According to DFT (r2SCAN), the (10-17) facet of Al2GaAg (R-3m) has a surface energy per unit area of 0.7 J m-2.
According to r2SCAN+rVV10, the (010) facet of CdSiN2 (Pna21) has a surface energy per unit area of 2.2 J m-2.
At the r2SCAN+rVV10 level, the (001) facet of Bi4NiY2 (P-4m2) (spin-unpolarized) shows a surface energy per unit area of 0.8 J m-2.
According to DFT (r2SCAN), the (11-20) facet of CuHfGe (P-62m) has a surface energy per unit area of 1.7 J m-2.
According to DFT (r2SCAN), the (010) facet of NbNpBa2O6 (C2/m) has a surface energy per unit area of 1.0 J m-2.
According to r2SCAN+rVV10, the (10-12) facet of Pb3BaO4 (P-62c) has a surface energy per unit area of 0.7 J m-2.
According to DFT (r2SCAN), the (110) facet of InPtMg (F-43m) has a surface energy per unit area of 1.0 J m-2.
According to DFT (r2SCAN), the (110) surface of BaAuZn2Ge (I4mm) has a surface energy per unit area of 0.8 J m-2.
According to DFT (r2SCAN), the (130) facet of Tl2PdSr (Cmcm) has a surface energy per unit area of 0.6 J m-2.
At the DFT (r2SCAN) level, the (0001) facet of Bi3CuLa5 (P63/mcm) shows a surface energy per unit area of 0.8 J m-2.
At the DFT (r2SCAN) level, the (10-10) facet of Ga3O3N (R-3m) (remark: may be polar) shows a surface energy per unit area of 2.3 J m-2.
At the DFT (r2SCAN) level, the (211) facet of Ta2Si (I4/mcm) shows a surface energy per unit area of 2.7 J m-2.